First-principles data

Crystal & Case & Method & Remark & Result \\
\hline
a free-standing (100) film of 8 cation layers cut from tetragonal (P42/nmc) Hf0.5Zr0.5O2 & indexed on a 3.6 × 3.6 × 5.2 Å cell, Hf and Zr in alternate planes, with 5 H2O taken up on each face per 37 Å² cell & r2SCAN+rVV10 & not checked against measurements; some molecules are loosely bound and turn easily; sensitive to the arrangement of H & bond length averaged over cation layer 1 counting inward from the surface with the higher vacuum level E_vac 2.106 Å; bond length averaged over cation layer 2 counting inward from the surface with the higher vacuum level E_vac 2.160 Å; bond length averaged over cation layer 3 counting inward from the surface with the higher vacuum level E_vac 2.154 Å; bond length averaged over cation layer 4 counting inward from the surface with the higher vacuum level E_vac 2.152 Å; bond length averaged over cation layer 5 counting inward from the surface with the higher vacuum level E_vac 2.150 Å; bond length averaged over cation layer 6 counting inward from the surface with the higher vacuum level E_vac 2.140 Å \\
free-standing ZrO2 slab (parent phase: polar orthorhombic Pca21, orientation: (101), cation layers: 8) & polar axis: c, cell: 1x2 (74 Å²), positive face: F⁻ added, negative face: F replaces O, 3 of each per cell & r2SCAN+rVV10 & not checked against measurements & mean cation–anion bond length in cation layer 1 (numbered from the positively polarized face) 2.073 Å; mean cation–anion bond length in cation layer 2 (numbered from the positively polarized face) 2.169 Å; mean cation–anion bond length in cation layer 3 (numbered from the positively polarized face) 2.153 Å; mean cation–anion bond length in cation layer 4 (numbered from the positively polarized face) 2.159 Å; mean cation–anion bond length in cation layer 5 (numbered from the positively polarized face) 2.148 Å; mean cation–anion bond length in cation layer 6 (numbered from the positively polarized face) 2.146 Å \\